Simulation summary

compound  system  method  remark  specific resistance added to the clean boundary's [fΩ m²]  specific resistance [fΩ m²]  mean electron reflection probability [%]  Landauer conductance per area [×10¹⁵ S/m²]
Zn at the Σ7 (321)[-111] symmetric tilt grain boundary in fcc Ir  substituting for Ir, 1.21 solute atoms per nm²  r2SCAN + Landauer transport  this method missed its lab check on pure metals' clean boundaries; may not be converged  0.006  0.761  60.4  0.7937